DFT results

Compound  Functional  Remark  Result
a single Cu adatom at a B step (with a triangular microfacet) of Rh(111)  RPBE  the same calculation in r2SCAN+rVV10 missed its lab check on barriers  terrace hopping barrier, upper terrace 0.109 eV; Ed for hopping along the lower side of the step edge 0.428 eV; interlayer hopping barrier Ea, upper step edge → lower terrace 0.434 eV; ESB for a descending hop (descent transition state relative to terrace transition state) 0.346 eV; step-edge exchange barrier for downward transport, referenced to the adatom at the upper edge 0.654 eV; additional step-edge barrier for exchange descent, taken as descent saddle energy minus terrace saddle energy 0.566 eV
single Mo adatom at a close-packed step on Mo(110) with Si in every other edge site  DFT-PBEsol  the same calculation in r2SCAN+rVV10 missed its lab check on barriers; the adatom is metastable, as it's lower once it enters or rearranges the surface; the added element's arrangement is assumed  terrace hopping barrier, upper terrace 0.619 eV; Ed for hopping along the lower side of the step edge 0.699 eV; interlayer hopping barrier Ea, upper step edge → lower terrace 1.749 eV; ESB for a descending hop (descent transition state relative to terrace transition state) 1.759 eV; step-edge exchange barrier for downward transport, referenced to the adatom at the upper edge 0.654 eV; additional step-edge barrier for exchange descent, taken as descent saddle energy minus terrace saddle energy 0.663 eV
single Ir adatom at a densely packed step edge of Ta(110)  DFT-PBEsol  the same calculation in r2SCAN+rVV10 missed its lab check on barriers  terrace hopping barrier, upper terrace 0.776 eV; Ed for hopping along the lower side of the step edge 0.704 eV; interlayer hopping barrier Ea, upper step edge → lower terrace 1.803 eV; ESB for a descending hop (descent transition state relative to terrace transition state) 1.081 eV; step-edge exchange barrier for downward transport, referenced to the adatom at the upper edge 0.723 eV; additional step-edge barrier for exchange descent, taken as descent saddle energy minus terrace saddle energy 0.001 eV
a single Cu adatom at a B step (with a triangular microfacet), with Ni in every second site of its edge, of Cu(111)  r²SCAN+rVV10  this method missed its lab check on barriers; the added element's arrangement is assumed  terrace hopping barrier, upper terrace 0.070 eV; Ed for hopping along the lower side of the step edge 0.426 eV; interlayer hopping barrier Ea, upper step edge → lower terrace 0.509 eV; ESB for a descending hop (descent transition state relative to terrace transition state) 0.333 eV; step-edge exchange barrier for downward transport, referenced to the adatom at the upper edge 0.310 eV; additional step-edge barrier for exchange descent, taken as descent saddle energy minus terrace saddle energy 0.134 eV
isolated Al adatom at an Ge-alloyed A-type step edge on Al(111) (Ge in alternate edge sites)  r²SCAN+rVV10  this method missed its lab check on barriers; the adatom is metastable, as it's lower once it enters or rearranges the surface; the added element's arrangement is assumed  terrace hopping barrier, upper terrace 0.044 eV; Ed for hopping along the lower side of the step edge 0.455 eV; interlayer hopping barrier Ea, upper step edge → lower terrace 0.379 eV; ESB for a descending hop (descent transition state relative to terrace transition state) 0.335 eV; step-edge exchange barrier for downward transport, referenced to the adatom at the upper edge 0.166 eV; additional step-edge barrier for exchange descent, taken as descent saddle energy minus terrace saddle energy 0.122 eV
isolated platinum adatom at a B step on Pt(111)  RPBE  the same calculation in r2SCAN+rVV10 missed its lab check on barriers; the program warned about an electronic state  terrace hopping barrier, upper terrace 0.268 eV; Ed for hopping along the lower side of the step edge 0.613 eV; interlayer hopping barrier Ea, upper step edge → lower terrace 0.596 eV; step-edge exchange barrier for downward transport, referenced to the adatom at the upper edge 0.750 eV; additional step-edge barrier for exchange descent, taken as descent saddle energy minus terrace saddle energy 0.224 eV
isolated Ir adatom at an W-alloyed B-type step edge on Ir(111) (W in alternate edge sites)  RPBE  the same calculation in r2SCAN+rVV10 missed its lab check on barriers; the added element's arrangement is assumed  terrace hopping barrier, upper terrace 0.550 eV; Ed for hopping along the lower side of the step edge 1.135 eV; interlayer hopping barrier Ea, upper step edge → lower terrace 0.324 eV; ESB for a descending hop (descent transition state relative to terrace transition state) -0.976 eV; step-edge exchange barrier for downward transport, referenced to the adatom at the upper edge 0.893 eV; additional step-edge barrier for exchange descent, taken as descent saddle energy minus terrace saddle energy -0.407 eV
a single Ru adatom at an A step (with a square microfacet), with Mg in every third site of its edge, of Ru(0001)  DFT-PBEsol  the same calculation in r2SCAN+rVV10 missed its lab check on barriers; the adatom is metastable, as it's lower once it enters or rearranges the surface; the added element's arrangement is assumed  terrace hopping barrier, upper terrace 0.897 eV; Ed for hopping along the lower side of the step edge 1.790 eV; interlayer hopping barrier Ea, upper step edge → lower terrace 1.066 eV; ESB for a descending hop (descent transition state relative to terrace transition state) 0.504 eV; step-edge exchange barrier for downward transport, referenced to the adatom at the upper edge 0.547 eV; additional step-edge barrier for exchange descent, taken as descent saddle energy minus terrace saddle energy -0.016 eV
Ru monomer at an A step (square microfacet) on Co(0001)  r²SCAN+rVV10  this method missed its lab check on barriers  terrace hopping barrier, upper terrace 0.033 eV; Ed for hopping along the lower side of the step edge 0.168 eV; interlayer hopping barrier Ea, upper step edge → lower terrace 1.094 eV; ESB for a descending hop (descent transition state relative to terrace transition state) 1.173 eV; step-edge exchange barrier for downward transport, referenced to the adatom at the upper edge 0.183 eV; additional step-edge barrier for exchange descent, taken as descent saddle energy minus terrace saddle energy 0.261 eV
a single Ag adatom at a B step (with a triangular microfacet) of Ag(111)  RPBE  the same calculation in r2SCAN+rVV10 missed its lab check on barriers  terrace hopping barrier, upper terrace 0.056 eV; Ed for hopping along the lower side of the step edge 0.242 eV; interlayer hopping barrier Ea, upper step edge → lower terrace 0.249 eV; ESB for a descending hop (descent transition state relative to terrace transition state) 0.169 eV; step-edge exchange barrier for downward transport, referenced to the adatom at the upper edge 0.187 eV; additional step-edge barrier for exchange descent, taken as descent saddle energy minus terrace saddle energy 0.107 eV
single Ta adatom at a densely packed step edge of W(110)  r²SCAN+rVV10  this method missed its lab check on barriers; the slab's magnetism may be an artefact  terrace hopping barrier, upper terrace 0.763 eV; Ed for hopping along the lower side of the step edge 0.801 eV; interlayer hopping barrier Ea, upper step edge → lower terrace 2.151 eV; ESB for a descending hop (descent transition state relative to terrace transition state) 1.889 eV; step-edge exchange barrier for downward transport, referenced to the adatom at the upper edge 1.422 eV; additional step-edge barrier for exchange descent, taken as descent saddle energy minus terrace saddle energy 1.160 eV
a single Au adatom at an A step (with a square microfacet) of Au(111)  DFT-PBEsol  the same calculation in r2SCAN+rVV10 missed its lab check on barriers  terrace hopping barrier, upper terrace 0.141 eV; Ed for hopping along the lower side of the step edge 0.529 eV; interlayer hopping barrier Ea, upper step edge → lower terrace 0.317 eV; ESB for a descending hop (descent transition state relative to terrace transition state) 0.011 eV; step-edge exchange barrier for downward transport, referenced to the adatom at the upper edge 0.275 eV; additional step-edge barrier for exchange descent, taken as descent saddle energy minus terrace saddle energy -0.031 eV